DFT results

Compound & Space group & Case & Method & Smallest-magnitude principal component of the carbon-13 HFC tensor [MHz] & ¹³C hyperfine tensor eigenvalue with the second-largest absolute value [MHz] & Largest-magnitude principal component of the carbon-13 HFC tensor [MHz] & Core contribution to A$_{iso}$(¹³C) [MHz] \\
\hline
C & Fd$\bar{3}$m, cubic & Ge on a lattice site next to Mg on a lattice site, charge -1, spin 1/2, about Cs symmetry, nucleus: C with 4 C at 1.52 to 1.55 Å, 4.27 Å from the atom with the most spin & HSE06 & 18.7 & 19.0 & 22.5 & -0.47 \\
4H-SiC & P6$_3$mc, hexagonal & S dopant on a C site next to the C self-interstitial, 4H polytype, charge +1, spin 1/2, on the hexagonal site of C, about C1 symmetry, nucleus: C with 1 C at 1.42 Å and 3 Si at 1.81 to 1.87 Å, 1.42 Å from the atom with the most spin & HSE06 & 10.1 & -14.2 & -16.8 & -7.62 \\